Simulation summary

formula & space group & functional & result \\
\hline
Sc2SI2 & R-3m & r²SCAN+rVV10 & distance between the nearest scandium and sulfur atoms 2.58 angstrom; distance between the nearest scandium and iodine atoms 2.96 angstrom \\
NiVO3 & P-1 & r²SCAN+U & distance between the nearest vanadium and oxygen atoms 1.78 angstrom; distance between the nearest nickel and oxygen atoms 2.01 angstrom \\
C$_{7}$H$_{11}$N$_{3}$O$_{3}$ & P-1, #2 & r²SCAN+rVV10 & distance between the nearest hydrogen and oxygen atoms 0.98 angstrom; distance between the nearest hydrogen and nitrogen atoms 1.04 angstrom; distance between the nearest carbon and hydrogen atoms 1.08 angstrom; distance between the nearest carbon and oxygen atoms 1.27 angstrom; distance between the nearest carbon and nitrogen atoms 1.34 angstrom \\
TaNbMo$_{4}$ & Cmmm, #65 & DFT-r2SCAN & d$_{NN}$(Mo–Mo) 2.72 angstrom; distance between the nearest niobium and molybdenum atoms 2.79 angstrom; distance between the nearest tantalum and molybdenum atoms 2.79 angstrom \\
Pb$_{6}$CdTeO$_{10}$ & C222$_{1}$, #20 & DFT-r2SCAN & distance between the nearest tellurium and oxygen atoms 1.94 angstrom; distance between the nearest lead and oxygen atoms 2.19 angstrom; distance between the nearest cadmium and oxygen atoms 2.23 angstrom \\
MnPd$_{14}$Al & P4/mmm, #123 & DFT-r2SCAN & distance between the nearest palladium and aluminum atoms 2.71 angstrom; d$_{NN}$(Pd–Pd) 2.72 angstrom; distance between the nearest manganese and palladium atoms 2.73 angstrom \\
NiV$_{2}$Se$_{4}$ & P-3m1, #164 & r²SCAN+rVV10 & distance between the nearest vanadium and selenium atoms 2.49 angstrom; distance between the nearest nickel and selenium atoms 2.50 angstrom \\
La4O3Br4 & Pmm2 & DFT-r2SCAN & distance between the nearest lanthanum and oxygen atoms 2.38 angstrom; distance between the nearest lanthanum and bromine atoms 3.24 angstrom \\
Fe2(NH3)10OCl4·8NH3 & P-1 & r²SCAN+U+rVV10 & distance between the nearest nitrogen and hydrogen atoms 1.02 angstrom; distance between the nearest iron and oxygen atoms 1.80 angstrom; distance between the nearest hydrogen and chlorine atoms 2.32 angstrom \\
Cu$_{2}$Ag$_{2}$Au$_{7}$ & Imm2, #44 & DFT-r2SCAN & distance between the nearest copper and gold atoms 2.58 angstrom; distance between the nearest silver and gold atoms 2.75 angstrom \\
BaZn2Al2 & I4/mmm & DFT-r2SCAN & distance between the nearest zinc and aluminum atoms 2.65 angstrom; distance between the nearest barium and aluminum atoms 3.52 angstrom \\
Sr6Zn2Sn & Immm & DFT-r2SCAN & d$_{NN}$(Zn–Zn) 2.50 angstrom; distance between the nearest strontium and zinc atoms 3.27 angstrom; distance between the nearest strontium and tin atoms 3.52 angstrom \\
Na2Cu2ThSe4 & C2/m & DFT-r2SCAN & distance between the nearest copper and selenium atoms 2.48 angstrom; distance between the nearest thorium and selenium atoms 2.90 angstrom; distance between the nearest sodium and selenium atoms 2.99 angstrom \\
BaBe$_{2}$CoF$_{8}$ & C2/m, #12 & r²SCAN+U & distance between the nearest beryllium and fluorine atoms 1.51 angstrom; distance between the nearest cobalt and fluorine atoms 1.97 angstrom; distance between the nearest barium and fluorine atoms 2.65 angstrom \\
Ru6Al5Ge & Cmmm & DFT-r2SCAN & distance between the nearest ruthenium and aluminum atoms 2.56 angstrom; distance between the nearest ruthenium and germanium atoms 2.56 angstrom \\
CaYCuAg & F-43m, #216 & DFT-r2SCAN & distance between the nearest calcium and silver atoms 3.09 angstrom; distance between the nearest calcium and copper atoms 3.09 angstrom; distance between the nearest yttrium and copper atoms 3.09 angstrom \\